Simulation summary

Crystal & Symmetry & Functional & Young's modulus (Voigt–Reuss–Hill average) [GPa] & Elastic modulus C$_{11}$ [GPa] & Elastic modulus C$_{12}$ [GPa] & Elastic modulus C$_{13}$ [GPa] & Elastic modulus C$_{33}$ [GPa] & Elastic modulus C$_{44}$ [GPa] \\
\hline
trigonal MnTe$_2$ & P$\bar{3}$m1, no. 164 & rVV10 & 38.89 & 69.03 & 20.95 & 26.83 & 42.99 & 12.42 \\